| crystal | case | functional | remark | result |
|---|---|---|---|---|
| gaseous MoO2(Me-amd) | name: (N,N'-dimethylacetamidinato)dioxomolybdenum | B2GP-PLYP-D3(BJ)//ωB97X-D3(BJ) | not checked against measurements | vertical ionization potential 7.27 eV; ionization energy (adiabatic) 7.03 eV; electron affinity (vertical) 0.51 eV; electron affinity E(optimized neutral) − E(optimized anion) 0.97 eV; anion vertical detachment energy 1.17 eV |
| gaseous SnH2(NH3) | name: amminedihydridotin | ωB97M-V//ωB97X-D3(BJ) | not checked against measurements | vertical ionization potential 7.74 eV; ionization energy (adiabatic) 7.28 eV; AEA (anion consists of loosely bound fragments) 0.56 eV; VDE (fragmented anion, loosely held together) 1.36 eV |
| gaseous AsMe2(SMe) | name: (methanethiolato)dimethylarsine | B2GP-PLYP-D3(BJ)//ωB97X-D3(BJ) | not checked against measurements | vertical ionization potential 8.43 eV; ionization energy (adiabatic) 7.87 eV |
| gaseous ScCl3(AsH3) | name: (arsine)trichloroscandium | CCSD(T)//ωB97X-D3(BJ) | not checked against measurements | vertical ionization potential 11.18 eV; ionization energy (adiabatic) 10.03 eV; electron affinity (vertical) 0.23 eV; electron affinity E(optimized neutral) − E(optimized anion) 0.98 eV; anion vertical detachment energy 1.55 eV |
| gaseous FeBr(CO)3 | name: bromotricarbonyliron | PBE0-D3(BJ)//ωB97X-D3(BJ) | not checked against measurements; a ground state's spin is unsure | vertical ionization potential 8.45 eV; ionization energy (adiabatic) 7.79 eV; electron affinity (vertical) 1.40 eV; electron affinity E(optimized neutral) − E(optimized anion) 2.75 eV |
| gaseous Sn(O2CH)2 | name: bis(formato)tin | PBE0-D3(BJ)//ωB97X-D3(BJ) | not checked against measurements | vertical ionization potential 9.57 eV; ionization energy (adiabatic) 9.18 eV; electron affinity (adiabatic, anion rearranged) 1.06 eV; VDE of the anion after isomerisation 1.98 eV |
| gaseous InEt2 | name: diethylindium | r2SCAN-D4//ωB97X-D3(BJ) | not checked against measurements | vertical ionization potential 6.60 eV; ionization energy (adiabatic) 5.73 eV; electron affinity (vertical) 0.75 eV; electron affinity E(optimized neutral) − E(optimized anion) 1.20 eV; anion vertical detachment energy 1.37 eV |
| gaseous HfCl3(OAc) | name: (acetato)trichlorohafnium | ωB97M-V//ωB97X-D3(BJ) | not checked against measurements | vertical ionization potential 11.33 eV; ionization energy (adiabatic) 10.34 eV; electron affinity (vertical) 0.36 eV; electron affinity E(optimized neutral) − E(optimized anion) 0.88 eV; anion vertical detachment energy 2.35 eV |
| gaseous SiH2(NH2) | name: amidodihydridosilicon | B2GP-PLYP-D3(BJ)//ωB97X-D3(BJ) | not checked against measurements | vertical ionization potential 7.55 eV; ionization energy (adiabatic) 6.62 eV; electron affinity (vertical) 0.12 eV; electron affinity E(optimized neutral) − E(optimized anion) 0.85 eV; anion vertical detachment energy 1.60 eV |
| gaseous PhCN | name: benzonitrile | PBE0-D3(BJ)//ωB97X-D3(BJ) | - | vertical ionization potential 9.65 eV; ionization energy (adiabatic) 9.47 eV |
| gaseous RhCp(CO)(PH3) | name: carbonyl(cyclopentadienyl)(phosphine)rhodium | ωB97M-V//ωB97X-D3(BJ) | not checked against measurements | vertical ionization potential 7.01 eV; ionization energy (adiabatic) 6.66 eV; electron affinity E(optimized neutral) − E(optimized anion) 0.18 eV; anion vertical detachment energy 0.97 eV |
| gaseous Rh(allyl) | name: (allyl)rhodium | CCSD(T)//ωB97X-D3(BJ) | not checked against measurements | vertical ionization potential 7.11 eV; ionization energy (adiabatic) 7.04 eV; electron affinity (vertical) 0.29 eV |
| gaseous SiH3(nBu) | name: butylsilane | ωB97M-V//ωB97X-D3(BJ) | not checked against measurements | vertical ionization potential 10.50 eV; ionization energy (adiabatic) 9.51 eV |
| gaseous Mo(OEt) | name: ethoxomolybdenum | r2SCAN-D4//ωB97X-D3(BJ) | not checked against measurements; an electronic state is unsure | vertical ionization potential 7.26 eV |
| gaseous NbBr4 | name: niobium tetrabromide | CCSD(T)//ωB97X-D3(BJ) | not checked against measurements | vertical ionization potential 7.51 eV; ionization energy (adiabatic) 7.43 eV; electron affinity (vertical) 2.36 eV; electron affinity E(optimized neutral) − E(optimized anion) 2.77 eV; anion vertical detachment energy 2.97 eV |
| gaseous BOI | name: iodooxoboron | CCSD(T)//ωB97X-D3(BJ) | not checked against measurements | vertical ionization potential 10.99 eV; ionization energy (adiabatic) 10.94 eV; electron affinity E(optimized neutral) − E(optimized anion) 0.72 eV; anion vertical detachment energy 2.17 eV |